First-principles data

HSE predicts that the complex formed by interstitial oxygen and a titanium-on-hafnium substitution in monoclinic HfO₂ (energetically preferred configuration in each charge state) (remark: not checked against measurements) has a lowest principal value of the force dipole tensor at defect charge q = -2, Fermi level at the top of the valence band (positive when it dilates the crystal) of -10.0 eV, an intermediate principal value of the force dipole tensor (elastic dipole, positive for dilation of the crystal) in the -2 charge state, EF at the valence band top of -6.1 eV and a highest elastic dipole principal value for the defect with charge -2, Fermi level at the top of the valence band (expansion positive) of 2.3 eV.